Relaxed structures from a DFT study of Ga on Si's site next to vanadium (V, which isn't a vacancy) on Si's site in SiC (P63mc); 4H polytype, on the hexagonal site of Si and the quasi-cubic site of Si

They can include metastable forms, forms that only their symmetry keeps from distorting, and reference structures, such as a clean host or a free molecule. Many lattices were held, and may come from another functional. Learned potentials proposed many of the starting structures, and made any amorphous part.

A supercell with the defect (80 C, 1 Ga, 78 Si and 1 V atoms, charge -1, net moment 1 μB), relaxed in HSE06:
160
Lattice="-6.1558 10.6622 0 7.6948 -2.6655 -10.0772 -12.3116 -5.3311 0" pbc="T T T"
Si -3.076 -5.329 -10.072
Si -3.07 0.007 -10.07
Si -0.009 0.009 -10.07
Si -1.539 2.663 -10.072
C -6.162 -5.329 -8.197
C -3.077 -5.332 -8.172
C -7.695 -2.666 -8.189
C -4.62 -2.666 -8.19
C -1.537 -2.661 -8.191
C 1.539 -2.662 -8.187
C 4.614 -2.664 -8.191
C -9.234 -0.001 -8.189
C -6.156 -0.005 -8.195
C -3.086 -0.004 -8.174
C 0.009 -0.001 -8.174
C 3.077 0.001 -8.188
C -10.775 2.658 -8.197
C -7.692 2.657 -8.198
C -4.615 2.666 -8.191
C -1.538 2.677 -8.175
C 1.54 2.666 -8.188
C -6.149 5.335 -8.197
C -3.076 5.335 -8.186
C 0 5.33 -8.191
Si -4.634 -6.231 -7.565
Si -6.156 -3.555 -7.558
Si -0.002 -3.553 -7.559
Si -3.078 -3.542 -7.554
Si -7.695 -0.889 -7.559
Si -4.62 -0.89 -7.552
Si -1.538 -0.883 -7.554
Si 1.539 -0.887 -7.552
Si 4.614 -0.888 -7.558
Si -9.234 1.775 -7.556
Si -6.15 1.769 -7.565
Si -3.076 1.777 -7.557
Si -0.001 1.779 -7.556
Si 3.077 1.777 -7.558
Si -7.678 4.43 -7.566
Si -4.615 4.442 -7.559
Si -1.54 4.444 -7.552
Si 1.538 4.442 -7.559
Si -3.081 7.109 -7.558
Si -0.006 7.102 -7.563
C -7.709 -6.221 -5.662
C -9.236 -3.555 -5.661
C -6.158 -3.557 -5.662
C -3.079 -3.457 -5.675
C -10.774 -0.89 -5.662
C -7.696 -0.892 -5.663
C -4.625 -0.88 -5.659
C -1.529 -0.871 -5.658
C 1.537 -0.889 -5.656
C -12.335 1.75 -5.68
C -9.235 1.769 -5.664
C -6.137 1.754 -5.682
C -3.075 1.777 -5.662
C 0.004 1.784 -5.659
C -10.853 4.379 -5.701
C -7.619 4.379 -5.701
C -4.607 4.442 -5.663
C -1.543 4.438 -5.659
C -6.159 7.108 -5.663
C -3.084 7.107 -5.663
V -9.232 5.322 -5.064
Si -6.163 -5.338 -5.037
Si -10.77 -2.662 -5.038
Si -7.695 -2.666 -5.038
Si -4.625 -2.652 -5.031
Si -1.531 -2.643 -5.033
Si -9.234 0 -5.036
Si -6.155 -0.001 -5.036
Si -3.079 0.002 -5.04
Si 0.005 0.011 -5.037
Si 3.073 0 -5.036
Si -10.801 2.635 -5.038
Si -7.67 2.636 -5.036
Si -4.614 2.662 -5.042
Si -1.538 2.664 -5.039
Si -6.149 5.326 -5.037
Si -3.075 5.331 -5.038
Si -0.006 5.322 -5.038
Si -4.619 7.996 -5.038
Si -1.543 7.992 -5.041
C -10.868 2.61 -3.188
C -7.603 2.615 -3.189
C -13.872 2.664 -3.152
C -4.597 2.666 -3.152
C -9.23 5.481 -3.152
C -9.236 -5.33 -3.147
C -10.768 -2.663 -3.148
C -7.696 -2.665 -3.147
C -4.631 -2.643 -3.143
C -12.322 -0.019 -3.148
C -9.234 0.003 -3.147
C -6.152 -0.009 -3.148
C -3.077 0.002 -3.149
C 0.007 0.011 -3.146
C -1.534 2.661 -3.148
C -12.314 5.33 -3.148
C -6.153 5.332 -3.149
C -3.079 5.33 -3.15
C -7.679 8.027 -3.145
C -4.623 7.997 -3.149
Si -10.768 -4.435 -2.517
Si -7.692 -4.444 -2.52
Si -12.312 -1.783 -2.519
Si -9.232 -1.769 -2.519
Si -6.157 -1.768 -2.518
Si -3.078 -1.772 -2.521
Si -13.851 0.886 -2.524
Si -10.787 0.89 -2.528
Si -7.681 0.896 -2.528
Si -4.616 0.89 -2.524
Si -1.538 0.889 -2.521
Si -12.317 3.541 -2.53
Si -6.15 3.543 -2.531
Si -15.396 3.552 -2.523
Ga -9.234 3.552 -2.538
Si -3.071 3.553 -2.523
Si -10.779 6.245 -2.52
Si -7.685 6.248 -2.521
Si -4.618 6.218 -2.521
Si -6.151 8.899 -2.519
C -10.77 -4.439 -0.621
C -12.309 -1.778 -0.621
C -9.233 -1.774 -0.62
C -6.156 -1.77 -0.622
C -13.849 0.887 -0.627
C -10.773 0.892 -0.624
C -7.694 0.895 -0.624
C -4.616 0.891 -0.625
C -1.538 0.889 -0.624
C -15.389 3.552 -0.627
C -12.311 3.554 -0.626
C -6.155 3.555 -0.626
C -3.077 3.555 -0.626
C -13.85 6.221 -0.624
C -10.776 6.227 -0.617
C -7.687 6.226 -0.619
C -4.614 6.22 -0.623
C -9.232 8.887 -0.623
C -6.151 8.888 -0.624
C -9.233 3.563 -0.525
Si -7.692 -2.663 -0.005
Si -12.309 0.003 -0.004
Si -9.233 0.008 -0.007
Si -6.16 0.006 -0.003
Si -3.08 0.001 -0.004
Si 0.001 -0.002 -0.004
Si -13.847 2.664 -0.007
Si -4.621 2.668 -0.005
Si -1.542 2.666 -0.005
Si -15.388 5.328 -0.006
Si -12.309 5.33 -0.006
Si -6.157 5.33 -0.005
Si -3.077 5.331 -0.004
Si -10.774 7.998 0
Si -7.693 7.996 -0.002
Si -4.616 7.996 -0.002
